* m-ZrO$_{2}$, oxygen–hydrogen defect pair (O$_\text{i}$–H$_\text{i}$), charge 0, spin 1/2, about C1 symmetry, nucleus: Zr with 8 O at 2.06 to 2.31 Å, 2.2 Å from the atom with the most spin: HSE06 (remark: this charge is never the stable one; the isotropic part is numerically unsure by about 3 MHz; the isotropic part lacks core polarization) isotropic component of the ⁹¹Zr hyperfine tensor 15.0 MHz
* HfZrO$_{4}$ (Pc, #7), zirconium-site aluminum (Al$_\text{Zr}$), polar orthorhombic phase, Hf and Zr in alternate (001) planes, charge 0, spin 1/2, about C1 symmetry, nucleus: Zr with 7 O at 2.00 to 2.47 Å, 2.47 Å from the atom with the most spin: DD-PBE0 on HSE06 geometries (remark: a lower, rearranged state exists; the isotropic part is numerically unsure by about 3 MHz; the isotropic part lacks core polarization) isotropic component of the ⁹¹Zr hyperfine tensor 5.09 MHz